gaseous HfMe2, name: dimethylhafnium by CCSD(T)//ωB97X-D3(BJ) (remark: not checked against measurements; the spin-orbit correction may lower a closed shell slightly too much) -> vertical ionization potential 6.80 eV, adiabatic ionisation potential (AIP) 6.60 eV, electron affinity (vertical) 0.31 eV, adiabatic EA 0.39 eV
gaseous InCl(NMe2), name: chloro(dimethylamido)indium by PBE0-D3(BJ)//ωB97X-D3(BJ) (remark: not checked against measurements) -> vertical ionization potential 8.23 eV, first adiabatic ionization energy (cation fragmented but still loosely held together) 5.44 eV, electron affinity (vertical) 1.60 eV, adiabatic EA 2.40 eV, vertical detachment energy of the anion 2.98 eV
gaseous ZrCl2(NEtMe), name: dichloro(ethylmethylamido)zirconium by r²SCAN-D4//ωB97X-D3(BJ) (remark: not checked against measurements) -> vertical ionization potential 6.83 eV, adiabatic ionisation potential (AIP) for forming the rearranged cation 6.54 eV, electron affinity (vertical) 0.55 eV, adiabatic EA 0.62 eV, vertical detachment energy of the anion 0.66 eV
gaseous CoO(OH), name: hydroxooxocobalt by ωB97M-V//ωB97X-D3(BJ) (remark: not checked against measurements; the double hybrid and the other functionals disagree; spin-contaminated) -> vertical ionization potential 10.70 eV
gaseous PI3, name: phosphorus triiodide by ωB97M-V//ωB97X-D3(BJ) -> vertical ionization potential 8.99 eV
gaseous BF(OH), name: fluoro(hydroxo)boron by r²SCAN-D4//ωB97X-D3(BJ) (remark: not checked against measurements) -> vertical ionization potential 9.45 eV, adiabatic ionisation potential (AIP) 7.77 eV, electron affinity (vertical) 0.25 eV, adiabatic EA 0.54 eV, vertical detachment energy of the anion 0.87 eV
gaseous SiMe(CF3), name: methyl(trifluoromethyl)silicon by ωB97M-V//ωB97X-D3(BJ) (remark: not checked against measurements) -> vertical ionization potential 9.37 eV, adiabatic ionisation potential (AIP) 8.88 eV, electron affinity (vertical) 1.06 eV, vertical detachment energy of the anion 1.37 eV
gaseous InCl2(OMe), name: dichloro(methoxo)indium by ωB97M-V//ωB97X-D3(BJ) (remark: not checked against measurements) -> vertical ionization potential 10.37 eV, adiabatic ionisation potential (AIP) 9.50 eV, electron affinity (vertical) 0.77 eV, adiabatic EA 2.11 eV, vertical detachment energy of the anion 3.36 eV
gaseous Zn(OSiMe3), name: (trimethylsiloxo)zinc by CCSD(T)//ωB97X-D3(BJ) (remark: not checked against measurements) -> vertical ionization potential 8.56 eV, adiabatic ionisation potential (AIP) for forming the rearranged cation 6.09 eV, electron affinity (vertical) 1.73 eV, adiabatic EA 1.97 eV, vertical detachment energy of the anion 2.41 eV
gaseous AsO2, name: arsenic dioxide by PBE0-D3(BJ)//ωB97X-D3(BJ) (remark: not checked against measurements) -> vertical ionization potential 11.34 eV, adiabatic ionisation potential (AIP) 10.71 eV, electron affinity (vertical) 3.16 eV, adiabatic EA 3.38 eV, vertical detachment energy of the anion 3.51 eV
gaseous SiHClI2, name: chlorodiiodosilane by r²SCAN-D4//ωB97X-D3(BJ) (remark: this method's mean absolute error is over its lab check's limit) -> vertical ionization potential 9.30 eV
gaseous P(O)H, name: hydridooxophosphorus by PBE0-D3(BJ)//ωB97X-D3(BJ) (remark: not checked against measurements) -> vertical ionization potential 10.27 eV, adiabatic ionisation potential (AIP) 10.21 eV, electron affinity (vertical) 1.08 eV, adiabatic EA 1.21 eV, vertical detachment energy of the anion 1.30 eV
gaseous InCl2(PH3), name: dichloro(phosphine)indium by PBE0-D3(BJ)//ωB97X-D3(BJ) (remark: not checked against measurements) -> vertical ionization potential 8.07 eV, adiabatic ionisation potential (AIP) 6.99 eV, electron affinity (vertical) 2.02 eV, adiabatic EA 2.90 eV, vertical detachment energy of the anion 3.54 eV
gaseous GeHMe2Cl, name: chlorodimethylgermane by CCSD(T)//ωB97X-D3(BJ) (remark: not checked against measurements) -> vertical ionization potential 10.63 eV, adiabatic ionisation potential (AIP) 9.94 eV
gaseous MoCl3I, name: trichloroiodomolybdenum by r²SCAN-D4//ωB97X-D3(BJ) (remark: not checked against measurements) -> vertical ionization potential 8.30 eV, adiabatic ionisation potential (AIP) 8.31 eV, adiabatic EA 2.60 eV
gaseous ZrCl3(NEtMe), name: trichloro(ethylmethylamido)zirconium by PBE0-D3(BJ)//ωB97X-D3(BJ) (remark: not checked against measurements) -> vertical ionization potential 8.95 eV, adiabatic ionisation potential (AIP) 8.31 eV, electron affinity (vertical) 0.42 eV, adiabatic EA 1.03 eV, vertical detachment energy of the anion 1.57 eV
gaseous PH(OMe), name: hydrido(methoxo)phosphorus by ωB97M-V//ωB97X-D3(BJ) (remark: not checked against measurements) -> vertical ionization potential 8.04 eV, adiabatic ionisation potential (AIP) 7.77 eV, electron affinity (vertical) 0.51 eV, adiabatic EA 0.83 eV, vertical detachment energy of the anion 1.08 eV
gaseous AlCl2(PH3), name: dichloro(phosphine)aluminium by B2GP-PLYP-D3(BJ)//ωB97X-D3(BJ) (remark: not checked against measurements) -> vertical ionization potential 7.38 eV, adiabatic ionisation potential (AIP) 6.22 eV, electron affinity (vertical) 0.97 eV, EA_ad (anion is a loosely bound fragment complex) 1.84 eV, anion vertical detachment energy (anion consists of loosely bound fragments) 2.92 eV
gaseous BCl3(NHMe2), name: trichloro(dimethylamine)boron by CCSD(T)//ωB97X-D3(BJ) (remark: not checked against measurements) -> vertical ionization potential 10.39 eV, first adiabatic ionization energy (cation fragmented but still loosely held together) 9.36 eV
gaseous TiCl3(OiPr), name: trichloro(isopropoxo)titanium by ωB97M-V//ωB97X-D3(BJ) (remark: not checked against measurements) -> vertical ionization potential 11.05 eV, electron affinity (vertical) 1.67 eV, adiabatic EA 2.40 eV, vertical detachment energy of the anion 2.98 eV
gaseous Co(NO), name: nitrosylcobalt by B2GP-PLYP-D3(BJ)//ωB97X-D3(BJ) (remark: a ground state's spin is unsure; lacks the spin-orbit correction; a species has a lower electronic state than the one used; not a one-electron transition, so may not be a spectrum's first strong band) -> vertical ionization potential 7.40 eV
gaseous MoMe3, name: trimethylmolybdenum by B2GP-PLYP-D3(BJ)//ωB97X-D3(BJ) (remark: not checked against measurements) -> vertical ionization potential 7.62 eV, adiabatic ionisation potential (AIP) 7.40 eV, electron affinity (vertical) 0.05 eV
gaseous Zr(SiMe3)Cl3, name: trichloro(trimethylsilyl)zirconium by B2GP-PLYP-D3(BJ)//ωB97X-D3(BJ) (remark: not checked against measurements) -> vertical ionization potential 8.46 eV, adiabatic ionisation potential (AIP) 7.86 eV, electron affinity (vertical) 0.97 eV, adiabatic EA 1.45 eV, vertical detachment energy of the anion 1.88 eV
gaseous MoCpBr, name: bromo(cyclopentadienyl)molybdenum by PBE0-D3(BJ)//ωB97X-D3(BJ) (remark: not checked against measurements) -> vertical ionization potential 6.63 eV, adiabatic ionisation potential (AIP) 6.46 eV, electron affinity (vertical) 0.76 eV, adiabatic EA 0.81 eV, vertical detachment energy of the anion 0.80 eV
gaseous Ge(vinyl), name: vinylgermanium by PBE0-D3(BJ)//ωB97X-D3(BJ) (remark: not checked against measurements) -> vertical ionization potential 7.01 eV, adiabatic ionisation potential (AIP) 6.86 eV, electron affinity (vertical) 0.98 eV, adiabatic EA 1.13 eV, vertical detachment energy of the anion 1.12 eV
gaseous SiHCl2Br, name: bromodichlorosilane by PBE0-D3(BJ)//ωB97X-D3(BJ) -> vertical ionization potential 10.92 eV, adiabatic ionisation potential (AIP) 10.60 eV
gaseous InCl2(NEtMe), name: dichloro(ethylmethylamido)indium by B2GP-PLYP-D3(BJ)//ωB97X-D3(BJ) (remark: not checked against measurements) -> vertical ionization potential 8.50 eV, electron affinity (vertical) 0.37 eV, adiabatic EA 1.76 eV, vertical detachment energy of the anion 2.58 eV
gaseous ZrCpMe2, name: (cyclopentadienyl)dimethylzirconium by r²SCAN-D4//ωB97X-D3(BJ) (remark: not checked against measurements) -> vertical ionization potential 6.17 eV, adiabatic ionisation potential (AIP) 5.87 eV, electron affinity (vertical) 0.15 eV
gaseous BF(NH3), name: amminefluoroboron by CCSD(T)//ωB97X-D3(BJ) (remark: not checked against measurements) -> vertical ionization potential 9.82 eV, adiabatic ionisation potential (AIP) 7.25 eV
gaseous BFBr2, name: dibromofluoroborane by r²SCAN-D4//ωB97X-D3(BJ) (remark: this method's mean absolute error is over its lab check's limit) -> vertical ionization potential 10.62 eV
gaseous BaF, name: barium monofluoride by ωB97M-V//ωB97X-D3(BJ) (remark: not checked against measurements) -> vertical ionization potential 4.68 eV, adiabatic ionisation potential (AIP) 4.65 eV, electron affinity (vertical) 0.76 eV, adiabatic EA 0.79 eV, vertical detachment energy of the anion 0.80 eV
gaseous MoEt, name: ethylmolybdenum by ωB97M-V//ωB97X-D3(BJ) (remark: not checked against measurements) -> vertical ionization potential 6.97 eV, adiabatic ionisation potential (AIP) for forming the rearranged cation 6.50 eV, electron affinity (vertical) 0.55 eV, adiabatic EA 0.58 eV, vertical detachment energy of the anion 0.57 eV